Computed values

Calculations on a Si vacancy (charge 0; 0.6 Å into the Si from the interface; nearest its centre are Si at 1.8 Å, O at 1.9 Å and O at 1.9 Å) in a stack of SiO2/Si(001) (model 3) with PBEsol on HSE06 geometries (remark: atoms' shifts narrowly missed their lab check; one small model of the interface; includes a wider rearrangement of the stack; atoms move off their sites) yield an initial-state shift in the 2p binding energy of one silicon atom caused by the defect centered 1.8 Å away of 1.82 eV, an initial-state ΔBE(O 1s) due to the defect (single atom, lower ΔBE of 2 site types 1.9 Å from defect center) of -0.06 eV, an initial-state contribution to the defect-induced O 1s binding-energy shift ΔEB of an individual atom 1.9 Å from the defect center (algebraically higher of 2 distinct shifts at that distance) of 0.02 eV, an initial-state shift in the 2p binding energy of one silicon atom caused by the defect centered 2.3 Å away of -0.46 eV, an initial-state shift in the 2p binding energy of one silicon atom caused by the defect centered 3.0 Å away of -0.29 eV and an initial-state ΔBE(Si 2p) due to the defect (single atom, lower ΔBE of 2 site types 3.1 Å from defect center) of 0.10 eV.